Calculated properties

When O-doped zinc-blende AlN with 12.5% anion substitution and compensating cation vacancies on 4.17% of cation sites (Al46N42O6 supercell, zero stress) is calculated with HSE06 on r²SCAN+rVV10 geometries (remark: not checked against measurements), the energy difference from the wurtzite phase, E − E_wurtzite is 55.8 meV per formula unit.
We ran r2SCAN meta-GGA on an O atom (of a hydroxyl; neighbours Ga at 1.93 Å (which has 4 O), Ga at 2.05 Å (5 O), In at 2.57 Å (5 O); H at 0.982 Å; 0.98 Å from the defect) at interstitial H (charge +1; as a hydroxyl; nearest metals Ga at 2.3 Å, Ga at 2.5 Å, In at 3.2 Å, Ga at 3.4 Å and In at 3.5 Å) in a-InGaZnO4 model prepared by cooling at 270 K/ps (remark: not checked against measurements; a learned potential made the glass; includes a lasting rearrangement of the glass; without the cell's charged background, about 0.2 eV higher per unit of positive charge; with the core hole its sign may differ) and found that its initial-state contribution to the O 1s binding energy shift from the average over O atoms in the defect-free film is 1.66 eV and its ΔEB(O 1s, initial state) with respect to the same site in the defect-free cell is 1.25 eV.
We ran ωB97M-V/SMD//B3LYP-D4 with no outer waters on [Pb(C3H2O4)(H2O)3] dissolved in water (distorted seesaw, singlet, ligand bound by 1 carboxyl O; ligand, in any protonation state: malonate) and found that its Wiberg bond order between lead and the coordinated carboxyl oxygen is 0.36, its minimum Pb–water Wiberg bond order is 0.22 and its highest WBI among the Pb–H2O bonds is 0.29.
When wurtzite GaN alloyed with Ca and Ti at 4.17% and 4.17% of the cation sites, respectively (stress-free, Ga44Ca2Ti2N48 SQS supercell, one configuration, monodomain) is calculated with DFT (PBEsol) (remark: not checked against measurements), the e33 is 0.84 C/m², the e31 is -0.41 C/m², the e15 is -0.28 C/m² and the e31,f is -0.67 C/m².
When an O atom (bonded to 3 In and 1 Ga; 3.85 Å from the defect) at interstitial H (charge -1; as H on metal; nearest metals In at 1.8 Å, In at 2.2 Å, In at 2.5 Å, In at 3.0 Å and In at 3.2 Å) in amorphous In-Ga oxide (In:Ga = 2:1) is calculated with r2SCAN meta-GGA (remark: not checked against measurements; a learned potential made the glass; usually not the lowest form at this charge; includes a lasting rearrangement of the glass; without the cell's charged background, about 0.2 eV higher per unit of positive charge; with the core hole its sign may differ), the initial-state contribution to the O 1s binding energy shift from the average over O atoms in the defect-free film is 0.79 eV and the ΔEB(O 1s, initial state) with respect to the same site in the defect-free cell is 0.22 eV.
We ran rev-vdW-DF2 on the band of the antisymmetric Si-Cl stretch of Cl bonded to Si (one mode per cell) at the reacting site after the step Si-H* + Si(nPr)Cl3 → Si-Si(nPr)Cl2* + HCl on H/Si(100)-(2×1) at 1 ML coverage (one H on each dimerized Si) (cell area 1.2 nm²) (remark: the product may have lower forms) and found that its harmonic vibrational frequency is 524 cm^-1.
We ran PBE0-D3(BJ)//ωB97X-D3(BJ) on the reaction BBr2(SH)(g) → BBr2(g) + SH(g) (remark: not checked against measurements) and found that its energy required to break the bond at T = 0 K is 4.40 eV.
We ran HSE06 hybrid DFT on the silicon vacancy in β-silicon nitride [#176] (net magnetization 2 μB (q = 0), 1 μB (q = -1)) (remark: such values missed their lab check) and found that its emission bandwidth at 0 K for electron capture by a center of charge 0 is 0.57 eV.
We ran harmonic transition-state theory on RPBE//rev-vdW-DF2 on the surface reaction Ta(C2H5)Cl4_ads + H_ads → TaCl4_ads + C2H6_ads on Al-terminated Al3Ta(110) (remark: a lower minimum lies just before the saddle) and found that its log10 of the forward rate constant in s⁻¹ at 200 °C, per site at unit coverages is 8.6, its log10 of the forward rate constant in s⁻¹ at 300 °C, per site at unit coverages is 9.4 and its log10 of the forward rate constant in s⁻¹ at 400 °C, per site at unit coverages is 9.9.
We ran ωB97M-V//PBE0-D3(BJ) on gaseous Ru(thd)3 (thd: 2,2,6,6-tetramethyl-3,5-heptanedionato) and found that its multiplicity of the most stable spin state is 2.
When an O atom (bonded to 2 In and 2 Zn at 1.93 to 2.20 Å) in amorphous InGaZnO_x (In/Ga/Zn molar ratio 4/1/1) (defect-free, melt-quenched sample 4) is calculated with r2SCAN meta-GGA (remark: such values missed their lab check; a learned potential made the glass), the ¹⁷O quadrupolar coupling constant C_Q is 2.17 MHz and the quadrupole asymmetry parameter η is 0.86.
When the hydrogen interstitial in copper (in the energetically most favorable arrangement on its migration route) is calculated with r2SCAN meta-GGA (remark: the same calculation in PBEsol missed its lab check), the V_rel is 2.6 Å^3.
When the reaction O-H* + O-SiH2(NHtBu)* → (O)2SiH2* + tBuNH2 (later ligand exchange; following O-H* + SiH2(NHtBu)2 → O-SiH2(NHtBu)* + tBuNH2; the grafted Si is bonded to one O of the surface) on hydroxylated α-Al2O3(0001) with 15.3 bridging OH/nm² (1.37 nm² surface cell) is calculated with RPBE//r²SCAN+rVV10 (remark: not checked against measurements), the best-site reaction energy, products separated is -0.36 eV.
We ran binary-encounter-Bethe (BEB) theory on Hartree-Fock orbitals with an ωB97M-V threshold on gaseous Sn(O)H (name: hydridooxotin) (remark: not checked against measurements; its ionization threshold is unsure) and found that its kiz (Maxwellian, Te = 2 eV) is 2.6e-16 m³/s, its kiz (Maxwellian, Te = 3 eV) is 1.8e-15 m³/s, its kiz (Maxwellian, Te = 5 eV) is 1e-14 m³/s and its kiz (Maxwellian, Te = 10 eV) is 4.6e-14 m³/s.
We ran rev-vdW-DF2 on r²SCAN+rVV10 geometries on one CH4 molecule in Si32P4O74 supercell representing PSG with Si/P = 8 (passing through a ring of 9 Si, 1 P and 10 O at one periodic cell's bottleneck, centred 2.23 Å from the nearest atom of the undisturbed structure, closest contact 2.01 Å between H of the gas and O of the glass) (remark: not checked against measurements; the glass is a bond-switching model) and found that its overall permeation barrier along the optimal minimum-energy path (MEP) through the glass, referenced to the isolated gas species is 1.37 eV and its diffusion energy barrier ΔE_diff (top of the easiest pathway through the glass, with the lowest-energy site as zero) is 1.37 eV.
We ran ωB97X-D3(BJ) on SiH2Cl2 + SiH2I2 → SiHCl2I + SiH3I (gas-phase ligand exchange) and found that its length of the newly formed Si–I bond in the first product is 2.40 Å, its Mayer bond order (MBO) of the newly formed Si–I bond in the first product is 1.21, its Hirshfeld partial charge on the Si atom of the first product is 0.30 e, its distance between the newly bonded Si and H atoms in the second product is 1.48 Å, its Mayer bond index for the Si-H bond formed in the second product is 0.95 and its Hirshfeld charge on Si in the second product is 0.28 e.
We ran r2SCAN meta-GGA on an O atom (bonded to 1 In and 2 Ga at 1.86 to 2.15 Å) in amorphous In-Ga-Zn oxide (In:Ga:Zn = 4:2:3) (defect-free, quenched sample 2) (remark: such values missed their lab check; a learned potential made the glass) and found that its ¹⁷O quadrupolar coupling constant C_Q is 5.38 MHz and its quadrupole asymmetry parameter η is 0.47.
When wurtzite AlN alloyed with Zn and Ti at 4.17% and 4.17% of the cation sites, respectively (stress-free, Al44Zn2Ti2N48 SQS supercell, one configuration, monodomain) is calculated with r2SCAN meta-GGA (remark: not checked against measurements), the e33 is 1.49 C/m², the e31 is -0.55 C/m², the e15 is -0.27 C/m² and the e31,f is -1.01 C/m².
We ran rev-vdW-DF2//r²SCAN+rVV10 on tris(acetylacetonato)ruthenium adsorbed on amorphous MoO3 with 4.1 OH per nm² (a model of molybdenum's native oxide) (1.46 nm² cell) (remark: not checked against measurements; an electron probably moves on adsorption; one patch of a glass that a learned potential made; the adsorbed molecule is an ion) and found that its E_ads of the molecule (negative = bound) is -1.50 eV.
We ran r2SCAN meta-GGA on interstitial Cl in a heterostructure of monoclinic ZrO2(010) between TiN(001) electrodes carrying 5.5 extra O per square nanometre (distance to the outermost electrode plane 2.3 Å, interface 1, sheet density 9.2×10¹³ cm⁻²) (remark: one site in one model; only its sign was checked against measurements) and found that its change in n-type Schottky barrier height, ΔSBH_n (positive with rising EWF) is 0.06 eV.
When the fcc Cu(111) / 4 atomic planes of rock-salt TaN(001) / fcc Cu(111) junction (listed from the bottom up, matched at 5:3:5 surface cells, strained by up to 2.8%, each crystal's close-packed rows turned from the last one's by 14° then 14°, the two leads aligned) is calculated with r2SCAN meta-GGA (remark: this method missed its lab check; an idealized interface), the work of adhesion Wad of the interface between TaN and the top Cu layer is 2.38 J m⁻².
When a single Mg atom inserted into the a-Si:H network at 10 at.% H (charge q = 0, average of all cells) is calculated with r2SCAN meta-GGA (remark: a learned potential made the glass), the total magnetic moment in the initial state of migration is 0 Bohr magnetons, the d_min(Mg–X), X = any atom, migration initial state is 2.60 Å and the lattice strain energy of the amorphous network before the migration jump is 1.22 eV.
We ran BEEF-vdW on rescaled rev-vdW-DF2 geometries on Al in place of one Ru atom 0.3 Å below the Ru(10-11) surface (remark: the same calculation in rev-vdW-DF2 missed its lab check on pure metals) and found that its reaction energy ΔE for host + Al(s) → Al-substituted host + Ru(s) is -1.50 eV and its E_segr from a like site at 4.4 Å depth to this site (negative if exothermic) is -0.78 eV.
When Ba(H2O)9²⁺ + Cl⁻ = BaCl(H2O)7⁺ + 2 H2O (aqueous) is calculated with ωB97M-V/SMD//B3LYP-D4 with 12 explicit outer waters (remark: this method missed its lab check; the method's mean absolute error on like measurements is 1.8 log units; a structure keeps a stray imaginary mode), the log stability constant (log₁₀ K) at 25 °C is -1.9 and the ΔrG⦵(25 °C) is 10.6 kJ/mol.
When N on O's site next to N on O's site in rutile SnO2 [P42/mnm] (in its lowest form at each charge) is calculated with DD-r²SCAN (remark: not checked against measurements), the relaxation volume of the defect with charge 0 is 5.9 Å^3.
We ran r2SCAN meta-GGA on an O atom (bonded to 2 In and 1 Ga; to 1 In, 1 Ga and 1 Zn without the defect; 2.47 Å from the defect) at interstitial H (charge -1; as a hydroxyl; nearest metals In at 2.6 Å, Ga at 2.6 Å, In at 2.6 Å, Ga at 2.9 Å and Ga at 3.3 Å) in amorphous In-Ga-Zn oxide (In:Ga:Zn = 1:2:1) (remark: such values missed their lab check; a learned potential made the glass; metals trap two of the electrons, and in HSE06 such forms are almost never as stable as charge +1; includes a lasting rearrangement of the glass) and found that its ¹⁷O quadrupolar coupling constant C_Q is -3.43 MHz and its quadrupole asymmetry parameter η is 0.82.
We ran r2SCAN meta-GGA on Cd at the (10-12)[1-210] symmetric tilt grain boundary in hcp Ti (substituting for Ti 2.0 Å from the boundary plane, one solute atom per 0.81 nm²) (remark: this method missed its lab check; the host has moments that may be an artifact) and found that its impurity segregation energy with respect to the substitutional position in bulk Ti (negative = attractive) is -0.11 eV.
When Ta at the Σ11 (113)[1-10] symmetric tilt grain boundary in fcc Rh (substituting for Rh, 1.19 solute atoms per nm²) is calculated with r2SCAN meta-GGA (remark: the solute's site lies off the boundary plane), the nearest-neighbor Ta-Rh distance (shortest) is 2.50 Å, the Bader charge on the tantalum solute is 1.61 e and the grain boundary expansion relative to the clean boundary, measured along the boundary normal is 0.02 Å.
We ran LAK on r²SCAN geometries on an O atom (bonded to 1 In and 2 Ga; to 1 In and 3 Ga without the defect; 2.19 Å from the defect) at an O vacancy (charge +2; the missing O was bonded to 1 In and 2 Ga; nearest metals Ga at 2.0 Å, In at 2.4 Å, Ga at 2.5 Å, Ga at 3.4 Å and Ga at 3.7 Å) in amorphous In-Ga oxide (In:Ga = 1:5) (remark: such values missed their lab check; a learned potential made the glass; the structure isn't a minimum in HSE06; includes a lasting rearrangement of the glass) and found that its ¹⁷O quadrupolar coupling constant C_Q is 4.39 MHz.
When the HCl* + O* → OH* + Cl* step on the Al/Ni-terminated (110) facet of NiAl is calculated with harmonic transition-state theory on rev-vdW-DF2 (remark: this method missed its lab check on barriers), the log10 of the reverse rate coefficient in s⁻¹ per surface site at 300 °C, for unit coverages of the reacting species is 7.2.
We ran r2SCAN meta-GGA on monoclinic (P21/c) Hf0.5Zr0.5O2 with Mg on 3.12% of the cation sites and compensating vacancies on 1.56% of the O sites (clamped to the polar phase's (001) plane at +3% biaxial strain, in its own lowest orientation, one quasi-random Zr16Hf15MgO63 cell) (remark: not checked against measurements) and found that its calculated bandgap (counting any defect levels) is 4.31 eV.
We ran r2SCAN meta-GGA on an In atom (bonded to 6 O; 3.85 Å from the defect) at an O vacancy (charge +2; the missing O was bonded to 4 In and 1 Ga; nearest metals Ga at 2.2 Å, In at 2.2 Å, In at 2.4 Å, In at 2.5 Å and In at 2.6 Å) in amorphous oxide of In and Ga in the atomic ratio 3:1 (remark: such values missed their lab check, which had only other elements; a learned potential made the glass; includes a lasting rearrangement of the glass) and found that its ¹¹⁵In quadrupole coupling C_Q (eQV_zz/h) is -281 MHz and its quadrupole asymmetry parameter η is 0.08.